DFT results

Crystal & Space group & Theory & Remark & Result \\
\hline
cesium platinum arsenide (Cs$_2$PtAs) & Amm2 & r2SCAN+rVV10 & - & states at the Fermi level 0.31 per eV per atom \\
Sc$_3$IrGa$_5$ intermetallic & Amm2 & r2SCAN & - & mean Bader charge (Sc) 1.50 e; mean Bader charge (Ir) -1.65 e; mean Bader charge (Ga) -0.57 e \\
magnesium platinum nitride (Mg$_3$PtN) & Pm$\bar{3}$m & r2SCAN & - & volume 14.5 Å³/atom \\
NdMoO$_4$Br & P$\bar{1}$ & HSE06 & 4f levels left out & computed band gap 3.06 eV \\
ScHfFeRu & F-43m & r2SCAN & - & unscreened plasma energy of free electrons 4.12 eV; lowest plasmon 12.04 eV; sunlight absorbed by an opaque piece 46 %; daylight through a 10 nm film 25 %; mean interband ε2 from 800 to 2500 nm 26 \\
HfZr$_5$Zn$_4$ intermetallic & P4/mmm & r2SCAN & - & reflectance (450 nm) 54 %; reflectance (550 nm) 55 %; reflectance (633 nm) 54 %; reflectance (650 nm) 53 % \\
Rb$_2$TcI$_5$Br & I4mm & r2SCAN+rVV10 & - & mean Bader charge (Rb) 0.86 e; mean Bader charge (Tc) 1.10 e; mean Bader charge (I) -0.45 e; mean Bader charge (Br) -0.55 e \\
ZrCo$_2$Zn$_{20}$ intermetallic & Fd$\bar{3}$m & r2SCAN & - & field gradient Vzz (Zr) 0.00 ×10²¹ V/m²; field gradient Vzz (Co) -4.25 ×10²¹ V/m²; field gradient's asymmetry (Co) 0.00; quadrupole coupling size (Co) 43.2 MHz; highest NQR line (Co) 9.25 MHz \\
BaWS4 & I41/a & r2SCAN+rVV10 & - & computed least direct gap slope with log volume 1.65 eV; hydrostatic bulk modulus 36.0 GPa \\
yttrium iron nickel phosphide (Y$_2$FeNi$_3$P$_4$) & P$\bar{4}$m2 & r2SCAN & - & electrons per atom (filled shells, Y 4d) 2.3; electrons per atom (filled shells, Fe 3d) 6.9; band centre from the Fermi level (filled shells, Fe 3d) -2.42 eV; electrons per atom (filled shells, Ni 3d) 8.8; band centre from the Fermi level (filled shells, Ni 3d) -2.79 eV; electrons per atom (filled shells, P 3p) 3.7 \\
Y$_2$IrZn intermetallic & P2$_1$/m & r2SCAN & - & volume 22.3 Å³/atom \\
C$_7$H$_2$BrF$_4$NO & P$\bar{1}$ & r2SCAN+rVV10 & - & electrons per atom (filled shells, N 2p) 3.2; band centre from the valence band top (filled shells, N 2p) -4.40 eV; electrons per atom (filled shells, Br 4p) 4.9; band centre from the valence band top (filled shells, Br 4p) -2.58 eV; electrons per atom (filled shells, F 2p) 5.2; band centre from the valence band top (filled shells, F 2p) -6.34 eV \\